Calculated properties

transition-state theory on r²SCAN+rVV10 predicts that the reaction Hf(OtBu)4 → Hf(OtBu)3* + OtBu* (Hf(OtBu)4 = tetrakis(tert-butoxo)hafnium) on a-Ta₂O₅ with an OH site density of 4.7 sites/nm² (10 Pa gas pressure, 1.27 nm² cell) (remark: this method missed its lab check on sticking probabilities; crowded by its periodic images; one patch of a glass that a learned potential made; the slab has a lower form; with estimated vibrations) has a base-10 logarithm of the Arrhenius A factor for reaction from the adsorbed precursor state in s⁻¹ at 250 °C of 10.6 and a log k (base 10, k in s⁻¹) for the surface reaction from the adsorbed state at 250 °C of 4.4.
r²SCAN+rVV10//rev-vdW-DF2 predicts that the bimolecular surface reaction of RhCl₃ and BH₂ adsorbates to RhCl₂ and BH₂Cl adsorbates on the (111) face of rhodium (remark: the same calculation in rev-vdW-DF2 missed its lab check; the slab's lower magnetic state isn't used) has an activation barrier with respect to the separately adsorbed reactants of 0.47 eV.
r2SCAN predicts that interstitial H paired with C on the N site in beta-Si₃N₄ (space group P6₃/m) (charge 0, on the N site with 3 Si at 1.73 to 1.74 Å, atom: C with 1 H at 1.11 Å and 3 Si at 1.82 Å, part of the defect) has a ground-state partial charge on carbon from Bader analysis of -2.15 e.
RPBE//rev-vdW-DF2 gives Mo(CH₃C(O)CC(CH₃)O)(ads) on Mo(110) (remark: the same calculation in rev-vdW-DF2 missed its lab check) an E_f (vs. Mo(s), CH₄(g), H₂O(g), H₂(g)) of 6.04 eV.
r²SCAN+rVV10 predicts that w-Al₀.₈₃Sc₀.₁₇N:Ga with Ga at 33.3% of cation sites (fully relaxed, single Al₂₄Ga₁₆Sc₈N₄₈ SQS) has an effective CN of N of 3.9 and a mean bond length around N of 1.934 Å.
vdW-DF2 gives SiCl₄/Al(111), clean surface (not dissociated, surface concentration 0.91E14 cm-2) (remark: the same calculation in r2SCAN+rVV10 missed its lab check; at best metastable, as a reacted form is lower in r2SCAN+rVV10) an adsorption energy E_ads (negative = exothermic) of -0.38 eV.
r²SCAN+rVV10 gives (001) surface of hydroxylated monoclinic HfO₂, 7.6 bridging OH groups per nm², following adsorption of 7.6 HF per nm² (surface area of 1.05 nm² per cell) (remark: a rebuilt layer, which a real surface needn't reach) an E_vac(modified) − E_vac(unmodified), each relative to the potential deep in the slab of -0.30 eV.
r²SCAN on r²SCAN+rVV10 geometries predicts that the reaction Si-O + H2O → Si-OH + H-O of one molecule with one Si-O bond in amorphous SiOₓ with x = 1.75 (modelled as Si40O70) (at one 1.62 Å bond picked as typical, with the attacked Si bonded to 4 O, and the leaving O to 2 Si at an angle of 127° to the bond) (remark: barely checked against measurements; the glass is a bond-switching model; probably about 0.2 eV too low, to judge by coupled cluster on molecules) has an energy of the transition state with respect to the separated reactants (free molecule and glass) of 1.44 eV and an energy barrier relative to the most stable pre-reaction complex at the bond of 1.70 eV.
HSE06 predicts that Ni on Si's site in Si2ON2 (space group Cmc21) (with the pure elements as reservoirs) (remark: a hybrid suits this metal reservoir poorly; not checked against measurements) has a formation energy (EF = Eg/2) of 5.06 eV, an energetically most favorable charge state, Fermi level halfway between VBM and CBM of -1 e, a defect formation energy of the +1 charge state for EF at the valence band edge of 6.82 eV, a defect formation energy of the 0 charge state for EF at the valence band edge of 7.26 eV, a defect formation energy of the -1 charge state for EF at the valence band edge of 8.36 eV and a defect formation energy of the -2 charge state for EF at the valence band edge of 11.74 eV.
ωB97X-D3(BJ) gives the transition state of the gas-phase reaction MoH2Cp2 + Si(OH)(NH2)3 → MoH(OSi(NH2)3)Cp2 + H2 (singlet path; second reactant: a molecular model of a silanol on nitride; surface modeled: silicon nitride) a length of the breaking Mo–H bond of 2.31 Å, a bond order (Mayer) of the Mo–H bond undergoing cleavage of 0.25, a length of the breaking H–O bond of 1.69 Å, a bond order (Mayer) of the H–O bond undergoing cleavage of 0.03, an interatomic distance R(Mo-O) of the incipient bond of 2.72 Å and a Mayer bond order of the incipient Mo···O bond of 0.20.
BEEF-vdW on rev-vdW-DF2 geometries gives an ordered monolayer of the thiol C11H25NS (R-SH → RS* + ½ H2, R = 11-aminoundecyl) on clean Cu(111) (3.64 molecules/nm², 1 per cell) (remark: not checked against measurements; without the metal adatoms that real thiolates bind) a grafting energy per molecule from the vapour onto the ungrafted surface (favourable when negative) of -1.35 eV.
LAK on r²SCAN geometries gives an O atom (bonded to 4 In at 2.07 to 2.25 Å) in amorphous In₂O₃ (a-In₂O₃) (pristine structure from quench run 2) (remark: such values missed their lab check; a learned potential made the glass) a nuclear quadrupole coupling constant C_Q of ¹⁷O of 2.94 MHz.
r²SCAN-D4//ωB97X-D3(BJ) predicts that the gas-phase dissociative electron attachment e⁻ + VO(OH)2 → VO(OH)⁻ + OH (remark: not checked against measurements) has a minimum energy thermochemically required for the reaction at 0 K of 3.60 eV.
r²SCAN ΔSCF on r²SCAN+rVV10 geometries predicts that a surface N atom (bonded to 2 H and Al, and to Mo of the adsorbate; 0.1 Å above the adsorbate-free surface's top heavy atom) beside the adsorbed product of the step N-H* + MoO2Cl2 → N-MoO2Cl* + HCl on AlN(10-10), with one NH2 on each top Al and one H on each top N (coverage 1.08 per nm²) (remark: its lab check passed, but had no case like this; the product may have lower forms) has a binding energy Eb of the nitrogen 1s level with respect to the vacuum level of the surface without adsorbates (calibrated to one measured line) of 402.74 eV, a N 1s binding energy shift relative to the substrate peak of 1.88 eV, an initial-state contribution to the substrate-referenced nitrogen 1s binding-energy shift of 1.04 eV and a final-state component of the N 1s CLS (referenced to the substrate line) of 0.84 eV.
harmonic transition-state theory on r²SCAN+rVV10//rev-vdW-DF2 gives the reaction SiN(CH3)2* + H* → HN(CH3)2* + Si* on Ni/Si-terminated NiSi(111) (remark: the same calculation in rev-vdW-DF2 missed its lab check on barriers; the saddle is only one stage's, and another may be higher; a much lower path may exist; DFT didn't follow the whole path) a log10 k_fwd (s⁻¹ per site, unit coverages) at 200 °C of -8.0, a log10 k_fwd (s⁻¹ per site, unit coverages) at 300 °C of -4.1, a log10 k_fwd (s⁻¹ per site, unit coverages) at 400 °C of -1.4 and a log₁₀(k_−1/s⁻¹), reverse step, per site with θ = 1 for each reacting adsorbate, T = 300 °C of -3.2.
CCSD(T)//PBE0-D3(BJ) gives the gas-phase reaction La(NEtMe)3 + NH3 → La(NH2)(NEtMe)2 + HNEtMe (remark: not checked against measurements) an enthalpy of reaction at 298 K of 0.9 kJ mol⁻¹.
r²SCAN+rVV10 gives wurtzite AlN co-doped with Mg (25% of cation sites) and Ta (12.5% of cation sites) (film orientation (0001), biaxial strain 0%, one Al₃₀Mg₁₂Ta₆N₄₈ SQS, switching path: uniform, via layered hexagonal) (remark: not checked against measurements) a polarization switching barrier of 225.8 meV per formula unit, an energy difference between the reversed and initial states at fixed dopant positions of -0.5 meV per formula unit and a spontaneous polarization Ps (half the switched charge along c) of 122.3 μC/cm2.
HISS gives interstitial O in amorphous In-Ga-Zn oxide (In:Ga:Zn = 2:1:3) (at a site where it rests at charge 0 as a peroxide ion, with O bonded to Zn at 2.01 Å, Zn at 2.01 Å, Zn at 2.05 Å, and O bonded to Zn at 1.92 Å, In at 2.20 Å) (remark: a learned potential made the glass; not checked against measurements, and a related check on crystals missed; one site in one model) a (0/−2) charge transition level below the CBM of 1.23 eV and a (0/−2) charge transition level above the VBM of 1.92 eV.
r²SCAN+rVV10 gives NF₃ on Ir(111) bearing a (2×2) quarter layer of O at fcc sites (coverage 0.98 per nm², reacted: split into NO (with O from the surface, unbound) and 3 × F (on Ir), 3 F-N bonds opened) (remark: not checked against measurements; other products may be lower) an energy of reactive adsorption from the gas phase, negative for exothermic adsorption of -3.67 eV.
r2SCAN predicts that interstitial Fe in alpha-Ga₂O₃ (space group R3̄c) (net charge: +2, number of unpaired electrons: 4) has a smallest eigenvalue of the on-site force-constant matrix of Fe of 16.1 eV/Å², a middle eigenvalue of the on-site force-constant matrix of Fe of 16.1 eV/Å² and a maximum principal value of the onsite force-constant tensor Φii of the iron atom of 18.3 eV/Å².
harmonic transition-state theory on optB88-vdW//rev-vdW-DF2 gives CH₂NCH₂* dissociation to CH₂NCH* + H* on the CoAl(110) surface exposing both Al and Co (remark: the same calculation in rev-vdW-DF2 missed its lab check on barriers) a log10 of the forward rate constant in s⁻¹ at 200 °C of 7.4, a log10 of the forward rate constant in s⁻¹ at 300 °C of 8.4, a log10 of the forward rate constant in s⁻¹ at 400 °C of 9.1 and a log₁₀(k_−1/s⁻¹), reverse step, per site with θ = 1 for each reacting adsorbate, T = 300 °C of 6.1.
RPBE on r²SCAN geometries predicts that an Ru atom occupying an Ta site in amorphous TaB₂ (avg. over sites) (remark: not checked against measurements; a learned potential made the glass; sites were chosen for an easy hop of the host's atom) has an energy gained on bringing a Ta vacancy from far away to a neighbouring site of -0.02 eV, a migration barrier into a neighboring Ta vacancy of 0.99 eV and a vacancy-hop activation energy relative to Ta self-diffusion (migration barrier difference minus binding energy) of -0.83 eV.
PBEsol predicts that S on As's site in zinc-blende InAs (space group F-43m) (charge +1) (remark: the host's gap nearly or wholly closes in this functional) has an isotropic on-site force constant of S of 5.6 eV/Å².
G0W0 from r²SCAN + r²SCAN relaxation energies gives interstitial Cl in bixbyite Sc₂O₃ (remark: a lower state may be missing; an unsure finite-size correction; the host's gap may be too narrow; not converged with the cell's size; not checked against measurements) a (+3/+1) charge transition level above the VBM of 0.69 eV.